Simulation summary

ordered Mg0.5Zn0.5Se (No. 115), As_i center, ordered alloy, elemental reference states for all atomic chemical potentials; rev-vdW-DF2 with HSE06 band edges (remark: a lower state may be missing; not checked against measurements); E_form (E_F at midgap) 2.69 eV; q minimizing the formation energy E_f(q) at E_F = E_g/2 above the VBM 1 e
Al3Ru2 (No. 139), S_i center, most favorable position, S surrounded by 2 Al and 4 Ru atoms, supplied by H2S decomposition with H2 evolution; r2SCAN+rVV10 on rescaled r2SCAN geometries (remark: not checked against measurements); dissolution energy neglecting zero-point vibrations 2.32 eV; dissolution energy with r2SCAN zero-point correction 2.27 eV
amorphous oxide of Ga and Zn in the atomic ratio 2:1, O atom (neighbours Ga at 1.79 Å (which has 4 O), Ga at 1.82 Å (4 O), Zn at 2.10 Å (5 O); 3.01 Å from the defect) at an O vacancy (charge +2; the missing O was bonded to 3 Ga; nearest metals Ga at 2.0 Å, Ga at 2.5 Å, Ga at 3.1 Å, Ga at 3.5 Å and Ga at 3.5 Å); r2SCAN with half a core hole (remark: such values missed their lab check; a learned potential made the glass); O K-edge onset energy relative to that of the same atom in the defect-free cell -0.14 eV; ΔE_centroid (O K-edge XAS, relative to the same atom without the defect) 0.06 eV
a-InGaZnO (In:Ga:Zn = 1:3:2), O atom (bonded to 2 Ga and 1 Zn; 3.72 Å from the defect) at interstitial H (charge +1; as a hydroxyl; nearest metals Ga at 2.4 Å, Zn at 2.6 Å, In at 3.0 Å, Ga at 3.1 Å and Zn at 3.3 Å); r2SCAN (remark: such values missed their lab check; a learned potential made the glass); ¹⁷O QCC (C_Q) 3.94 MHz; η_Q 0.53